When an O atom (neighbours Ga at 1.84 Å (which has 4 O), Ga at 1.86 Å (4 O), Zn at 2.07 Å (5 O); H at 2.27 Å; 2.27 Å from the defect) at interstitial H (charge -1; as H on metal; nearest metals In at 1.8 Å, Ga at 1.9 Å, Ga at 2.5 Å, Ga at 2.8 Å and In at 3.8 Å) in non-crystalline InGaZnO4 formed by cooling at 3 kelvin per picosecond is calculated with HSE06 on r2SCAN geometries (remark: such values missed their lab check; a learned potential made the glass; usually not the lowest form at this charge; includes a lasting rearrangement of the glass), the electric quadrupole coupling constant C_Q of the O-17 nucleus is -3.87 MHz and the electric field gradient asymmetry parameter is 0.75.